3C-SiC (F-43m), Sc on C's site by DD-RSH-CAM => nearest-neighbour Sc–C distance, charge state +1 2.13 Å, scandium displacement from the lattice site in the +1 charge state 1.35 Å
diamond (carbon), substitutional Sc dopant by r²SCAN => nearest-neighbour Sc–C distance, charge state +2 1.81 Å, scandium displacement from the lattice site in the +2 charge state 0.50 Å, nearest-neighbour Sc–C distance, charge state +1 1.82 Å, scandium displacement from the lattice site in the +1 charge state 0.44 Å, nearest-neighbour Sc–C distance, charge state 0 1.84 Å, scandium displacement from the lattice site in the 0 charge state 0.39 Å